Simulation summary

| Formula | Symmetry | Method | Elastic constant C33 [GPa] | Elastic constant C44 [GPa] | Elastic constant C66 [GPa] |
|---|---|---|---|---|---|
| La3S4 | I-43d | HSE06 | 104 | 27.8 | 27.8 |